Calculated properties

Formula	Symmetry	System	Theory	Computed largest E<sub>g</sub> near the Fermi energy [eV]	Computed HOMO-LUMO energy gap ΔE<sub>HL</sub> [eV]
In<sub>4</sub>Se<sub>3</sub>S	P3m1, trigonal	I<sub>S</sub>, 1 out of 4	LDA	0.207	0.000